| formula | space group | system | method | remark | result |
|---|---|---|---|---|---|
| gaseous SnCl3(OPh) | - | name: trichloro(phenoxo)tin | ωB97M-V//ωB97X-D3(BJ) | - | E(cation, optimized) − E(cation, neutral geometry) -0.67 eV; anion energy change on optimisation from the neutral molecule's geometry -1.31 eV |
| alpha-GeTe | R3m | Ag on Ge's site, in the growth that favours it most, with chemical potentials relative to the elements of -0.12 eV for Ag and -0.06 eV for Ge | r2SCAN+rVV10 with HSE06 band edges + a hydrogenic model with r2SCAN's band mass | not checked against measurements | energy of formation for net charge 0 with the electron chemical potential at the VBM 0.11 eV |
| interstitially incorporated N2 molecule in amorphous InGaZnO4 prepared by melt quenching at 3 K/ps | - | site: beside a void, form at q = 0: N2 molecule, metal bonds: none on either N, E_C − E_F = 0 eV, reference: N2(g) | DFT (r2SCAN) | a learned potential made the glass; not checked against measurements; without dispersion; one site in one model; includes a lasting rearrangement of the glass | E_form, charge state 0 0.92 eV |
| MgO(s) | Fm-3m | etch reaction MgO(s) + 2 HCl(g) + CO(g) → MgCl2(CO)(g) + H2O(g) | HSE06-D3(BJ)//r2SCAN+rVV10 | only r2SCAN+rVV10 has a lab check's verdict | overall reaction energy per atom removed 1.19 eV |